DFT results

According to revPBE, intermetallic Ag$_5$CuSn$_2$ [Pmm2] has a DOS within ~0.2 eV of E$_F$ of 0.289 states/eV per atom. According to DFT (PBEsol), KCuVN2 [P-4m2] (+1% uniaxial strain along [110]) has a DOS within ~0.2 eV of E$_F$ of 0.391 states/eV per atom, a spin polarisation near the Fermi level of 47.07 %, a highest spin moment of any atom of 0.868 μB, a ΔE vs. the undeformed cell of 0.852 meV/atom and a tension-positive uniaxial stress of 2.112 GPa. At the DFT (PBEsol) level, ordered Al$_{0.5}$Ga$_{0.5}$ [P4/mmm] (at 2 GPa) shows a DOS within ~0.2 eV of E$_F$ of 0.384 states/eV per atom and a mean magnitude of the group velocity on the Fermi surface of 14.64 10⁵ m/s. According to r2SCAN meta-GGA, RbCu$_4$Te$_3$ (rubidium copper telluride) [P4/mmm] ((001) biaxial strain, ε = +3%) has a DOS within ~0.2 eV of E$_F$ of 0.361 states/eV per atom, a ΔE vs. the undeformed cell of 3.496 meV/atom and an average in-plane normal stress (+ tensile, − compressive) of 0.683 GPa.